DFT results

r²SCAN run on MgScPd4Sn2 in R-3m, neutral tin vacancy (VSn), vs. pure elements, 32 atoms/cell finished: defect formation energy = 2.32 eV
PBEsol run on IrPt2CuAl8 in C222, neutral platinum vacancy (VPt) (next to 8 Al and 2 Cu), vs. pure elements, 36 atoms/cell finished: defect formation energy = 2.79 eV
r²SCAN+rVV10 run on MgI2 in R-3m, 2D sheet, 2 ML finished: hole conductivity effective mass (directional harmonic mean) = 0.699 m₀
r²SCAN run on Sc3InS in Pm-3m, neutral hydrogen interstitial defect (H_i), vs. pure elements, 40 atoms/cell finished: defect formation energy = 0.02 eV